Computed values

PET-MAD-S 1.6 (machine-learned potential) predicts that Mg$_{2}$Cu$_{2}$PAs (P-6m2, #187) has a lowest optical phonon at the zone centre (negative if imaginary) of -44.78 cm⁻¹.